Calculated properties

Y,H-codoped monoclinic ZrO2 (P21/c) with Y on 3.12% of cation sites and H on 1.56% of anion sites, fully relaxed, single Zr31YO63H SQS
functional: HSE06
mean static dielectric constant at fixed strain: 19.0
lowest eigenvalue of the clamped static dielectric tensor: 16.1
intermediate principal component of the static permittivity tensor (clamped): 19.7
highest principal component of the static clamped-strain permittivity: 21.2

S3SeZn4 (space group P-43m), Er_Zn center, ordered alloy, chemical potentials referenced to the elemental phases
functional: r2SCAN with HSE06 band edges
remark: the guest's 4f shell is frozen; not checked against measurements
defect formation energy E^f for a mid-gap Fermi level: -1.87 eV
preferred defect charge q with the electron chemical potential at mid-gap: 1 e

zinc-blende GaP, Si_Ga-V_Ga complex, charge -2, Cs symmetry, local vibrational mode: the 4th highest of 4, mostly of atoms other than the defect's Si, in a phonon gap
functional: r²SCAN
fraction of the mode's kinetic energy localized on the defect's Si atom: 0.03
squared amplitude of the normalized mass-weighted eigenvector on a P atom 2.30 Å from the defect Si: 0.02

AlEt3 adsorbed on bare In0.5Ga0.5As(110), coverage 0.69 × 10¹⁴ cm⁻², molecular state
functional: HSE06-D3//r2SCAN+rVV10
remark: the same calculation in r2SCAN+rVV10 missed its lab check; the alloy is an ordered stand-in; counts from the monomer, though the vapour can be largely dimers
adsorbate binding energy Eb (more negative = stronger binding): -1.80 eV

Ga2O3 in the amorphous phase, H atom (neighbours Ga at 1.78 Å (which has 4 O), Ga at 1.78 Å (4 O); nearest O at 2.57 and 2.58 Å) at an O vacancy holding one H (charge +1; as H on metal; the missing O was bonded to 3 Ga; nearest metals Ga at 1.8 Å, Ga at 2.2 Å, Ga at 2.3 Å, Ga at 3.1 Å and Ga at 3.6 Å)
functional: r²SCAN
remark: such values missed their lab check, which had only other elements; a learned potential made the glass
²H quadrupolar coupling constant (C_Q): 0.065 MHz
quadrupole asymmetry parameter η: 0.18

hydroxylated monoclinic HfO2(-111), with 2.3 terminal OH, 2.3 bridging OH and 2.3 H2O per nm², recoil ejection of H2O from the surface, surface-normal impulse toward the vacuum on all of H2O, linked to the slab by 1 O–Hf bond, its O located 0.25 Å below the uppermost atom, 1.31 nm² cell at 0 K
functional: r²SCAN
remark: not checked against measurements
ΔE for removal of neutral H2O to infinity (all atoms frozen): 1.67 eV

c-BN, substitutional vanadium impurity at the B site, M_tot = 1 μ_B at q = +1, M_tot = 2 μ_B at q = 0
functional: HISS
remark: such values missed their lab check
emission FWHM at 0 K for electron capture in charge state +1: 0.64 eV
emission linewidth at 0 K for hole capture by the 0 charge state: 0.61 eV

amorphous phase of In-Ga-Zn-O with 2:3:1 cation stoichiometry, O atom (bonded to 1 In and 2 Ga; to 2 In and 2 Ga without the defect; 3.83 Å from the defect) at interstitial H (charge +1; as a hydroxyl; nearest metals Zn at 2.5 Å, Ga at 2.6 Å, In at 2.6 Å, In at 2.7 Å and In at 2.7 Å)
functional: r²SCAN
remark: such values missed their lab check; a learned potential made the glass
electric quadrupole coupling constant C_Q of the O-17 nucleus: 4.80 MHz
quadrupole asymmetry parameter η: 0.54

strontium-doped ZrO2 in the polar Pca2_1 phase, Sr on 6.25% of cation sites with compensating V_O on 3.12% of O sites, (111)-oriented film at 0% biaxial strain, single Zr30Sr2O62 special quasirandom structure, lowest unconstrained polarization-switching path found for 32 formula units
functional: GGA-PBEsol
remark: not checked against measurements
ΔEsw (switching barrier): 25.7 meV per formula unit

clean (110)-oriented GaAs surface, reaction P2(g) → P2* (adsorption of a growth species), cell cross-section 1.35 nm² parallel to the surface
functional: RPBE//r2SCAN+rVV10
remark: not checked against measurements
adsorbate binding energy Eb (negative if bound): -0.35 eV

surface reaction HCHO_ads → HCO_ads + H_ads on Ir(111) with 2.9 × 10¹⁴ cm⁻² of preadsorbed CH2CHCH2, 1.03 nm² of surface per periodic cell
functional: optB88-vdW//rev-vdW-DF2
remark: the same calculation in rev-vdW-DF2 missed its lab check on clean surfaces' barriers; the saddle is mainly another motion than the bond's breaking; the clean surface's value is doubtful
change in apparent activation energy relative to the clean surface, both measured from the gas phase: 0.00 eV

Co(CO)3(NO) adsorbed on Co/Si-terminated CoSi(100) precovered with 5.1 CH3 per nm², 1.17 nm² cell
functional: rev-vdW-DF2
remark: the surface itself rearranges; the layer rearranges into a higher form than its reference, and a lower one may exist; an adsorbed state may be short-lived
minimum adsorbate–surface Co–Si distance: 2.40 Å
minimum Co(ads)-Co(surf) bond distance: 2.51 Å
minimum adsorbate–surface C–Co distance: 1.77 Å
minimum adsorbate–surface N–Co distance: 1.87 Å
minimum adsorbate–surface N–Si distance: 1.88 Å
minimum adsorbate–surface O–Si distance: 1.73 Å

pre-reactive complex for the oxidative addition reaction Rh(CH2CHCH2)(CO) + HF → RhH(CH2CHCH2)F(CO) in the gas phase, S = 0
functional: ωB97M-V//ωB97X-D3(BJ)
remark: not checked against measurements
enthalpy minus the summed enthalpies of the isolated reactants, all at 298 K: -31.4 kJ/mol

HfO2, tetragonal, S.G. P42/nmc, cation sites 6.25% Y and 6.25% P, fully relaxed, single Hf28Y2P2O64 SQS
functional: r2SCAN+rVV10
remark: not checked against measurements; the tetragonal cell is distorted, and is tetragonal only on average
short lattice constant of the pseudocubic cell: 5.060 Å
middle pseudocubic lattice parameter: 5.093 Å
max(apc, bpc, cpc): 5.173 Å

O2Ti (space group I41/amd), decohesion between adjacent (101) planes, anatase structure, cleaved between atomic planes 1.18 Å apart, O-terminated on both faces
functional: r2SCAN+rVV10 on r2SCAN geometries
remark: not checked against measurements
unrelaxed work of separation (both surfaces combined): 3.17 J/m2
rigid-block cohesive strength estimated at the separation of maximum traction in r2SCAN: 26.2 GPa

V_O defect in the vicinity of the interface between Al2O3 and the In-terminated (001) surface of InP, 1.1 Å into the amorphous Al2O3 from interface 1, the upper cation-terminated (001) face of InP against Al2O3, total charge +1, reaction: H in the O vacancy → the vacancy + H on a nearby anion
functional: HSE06 + transition-state theory with a kT/h prefactor
remark: one path at one site in one model; not checked against measurements
log10 of the ZPE-corrected forward rate constant in s⁻¹ at 125 °C: 1.2
log10 of the ZPE-corrected forward rate constant in s⁻¹ at 400 °C: 6.2

adsorbate-free β-phase Mo2N(001), ordered monolayer of the carboxylic acid C5H10O2 (R-COOH → RCOO* + ½ H2, R = butyl), Γ = 5.54 molecules nm⁻², 1/cell
functional: BEEF-vdW on rev-vdW-DF2 geometries
remark: not checked against measurements; r2SCAN+rVV10's magnetism here may be an artefact; the uncoated surface has a lower, rebuilt form
energy change per molecule on reaction of the gas with the uncoated surface (negative if energy is released): -2.26 eV

gaseous ScCp2H, name: bis(cyclopentadienyl)hydridoscandium
functional: G0W0@ωB97X-D3(BJ)//ωB97X-D3(BJ)
remark: not checked against measurements
binding energy of the occupied level numbered 1 from the HOMO, degenerate sets counted once: 8.6 eV
binding energy of the occupied level numbered 2 from the HOMO, degenerate sets counted once: 8.6 eV
binding energy of the occupied level numbered 3 from the HOMO, degenerate sets counted once: 9.0 eV
binding energy of the occupied level numbered 4 from the HOMO, degenerate sets counted once: 9.1 eV
binding energy of the occupied level numbered 5 from the HOMO, degenerate sets counted once: 9.2 eV
binding energy of the occupied level numbered 6 from the HOMO, degenerate sets counted once: 12.8 eV

vacant O site near the interface of SiO2 on the (110) surface of Si0.75Ge0.25 strained to Si, 2.6 Å deep in the a-SiO2 layer measured from interface 2, bonded to 2 Si
functional: HISS
remark: one site in one model; shallow levels aren't counted
lowest-energy charge state over the entire Si0.75Ge0.25 bandgap: 0.00 e

amorphous phase of In-Ga-Zn-O with 5:1:3 cation stoichiometry, O atom (bonded to 3 In and 1 Zn; 2.70 Å from the defect) at an O vacancy holding two H (charge 0; as two H on metals; the missing O was bonded to 2 In, 1 Ga and 1 Zn; nearest metals Zn at 2.1 Å, Ga at 2.1 Å, In at 2.2 Å, In at 2.3 Å and In at 3.4 Å)
functional: LAK on r2SCAN geometries
remark: such values missed their lab check; a learned potential made the glass
electric quadrupole coupling constant C_Q of the O-17 nucleus: -3.72 MHz

clean hexagonal La2O3(0001) surface after substitution of 0.8 O nm⁻² by 2 Cl each, simulation cell with a 1.20 nm² cross-section parallel to the surface
functional: RPBE//r2SCAN+rVV10
vacuum potential energy step change from the unmodified surface, relative to the deep-slab potential: 0.67 eV

amorphous phase of In-Ga-Zn-O with 1:4:1 cation stoichiometry, O atom (neighbours Ga at 1.93 Å (which has 4 O), Ga at 1.94 Å (4 O), In at 2.33 Å (5 O), In at 2.41 Å (5 O); 2.8 Å from the defect) at an O vacancy (charge +2; the missing O was bonded to 3 Ga; nearest metals Ga at 1.7 Å, Ga at 2.3 Å, Ga at 2.3 Å, Ga at 3.4 Å and Ga at 3.6 Å), broadening of 1 eV, energy axis shifted so the ZnO peak matches experiment
functional: r2SCAN with a full core hole
remark: such values missed their lab check; a learned potential made the glass
O K-edge absorption threshold (taken at a cross-section of 0.25 Mb): 532.44 eV
centroid energy of the O K-edge absorption spectrum between 528 and 548 eV: 538.27 eV
1st peak energy in O K-XANES (of 3 peaks): 533.8 eV
O K-edge absorption peak energy (2nd of 3 peaks): 538.3 eV
energy of the 3rd of 3 peaks in the O K-edge XAS spectrum: 545.2 eV

a bilayer of PtSSe (S-Pt-Se from the bottom) on HfS2 in AbC AcB stacking, sites lettered from the bottom, anions in capitals, strained to a common lattice
functional: LDA
remark: not checked against measurements
valence band edge Ev relative to the vacuum above the top surface: -5.514 eV
conduction band minimum relative to the top vacuum level: -4.830 eV

4H-SiC (space group P63mc), O on C's site next to Ti on Si's site, in its lowest form at each charge
functional: HSE06
remark: the spin is unsure; not checked against measurements
(+1/0) charge transition level above the VBM: 2.26 eV
pressure coefficient of the energy separation from the VBM up to the (+1/0) level: 12 meV/GPa
shift per unit pressure of the (+1/0) trap depth measured from the conduction band edge, EC − ET: -10 meV/GPa